DFT results

[DFT-HSE06] NaGeP in P63mc: computed lowest direct band-gap energy E_dir = 1.989 eV
[optB88-vdW] Al3GaInN5 in R3m, No. 160 (remark: doubtful: it includes the strain energy of another functional's geometry): formation energy per atom = -1.05 eV per atom
[DFT-r2SCAN] InPdSb in P4/nmm, No. 129: mean atomic volume = 22.7 Å³/atom
[r2SCAN50] ordered Cd0.625Hg0.375S in P3m1, No. 156, -2% biaxial strain in the (0001) plane: computed lowest direct band-gap energy E_dir = 3.660 eV
[vdW-DF2] AsClSr2 in R-3m, No. 166, +1% biaxial strain in the (0001) plane: computed lowest direct band-gap energy E_dir = 0.949 eV
[optB86b-vdW] MoNi5 in Cmmm (remark: doubtful: it includes the strain energy of another functional's geometry): formation energy per atom = -0.06 eV per atom
[SevenNet-l3i5 (machine-learned potential)] Sc8Li3Mg in Cm: formation energy per atom = 0.10 eV per atom
[optB88-vdW] Fe2MgO3 in C2/m, No. 12, at 1.5 GPa (remark: not the ground state): magnetic moment = 0.00 μB/atom
[DFT-r2SCAN] Li6S2Se in I4/mmm, No. 139, -1.5% biaxial strain in the (001) plane: strain energy = 2.133 meV/atom, ⟨σ∥⟩ (tension positive) = -1.439 GPa
[DFT-PBEsol] Cu6Zn2N in Fm-3m: lowest Γ-point phonon frequency excluding acoustic modes (imaginary reported as negative) = 97.34 cm⁻¹, electron-phonon coupling constant λ = 0.660, electron mean free path at 300 K = 3.322 nm
[DFT (LDA)] Al4N3P in Pm-3m, No. 221: electron effective mass = 0.26 m0
[DFT-r2SCAN] Ag2PtZn in P4mm, No. 99, on the lattice of PtAuAg2: (ρλ)_ab = 9.875 10⁻¹⁶ Ω m², ρ0λ along c = 11.26 10⁻¹⁶ Ω m²
[PET-OMAD-S (machine-learned potential)] AlGa3PSb3 in Pmm2, No. 25: lowest Γ-point phonon frequency excluding acoustic modes (imaginary reported as negative) = 47.94 cm⁻¹
[DFT-PBEsol] AuInPd2 in P4/mmm: formation energy per atom = -0.39 eV per atom
[DFT-PBEsol] Pb2Cd2Se3Te in Pm: mean atomic volume = 34.7 Å³/atom
[DFT (LDA)] NaSe2Ta in P-6m2, No. 187: mean atomic volume = 19.3 Å³/atom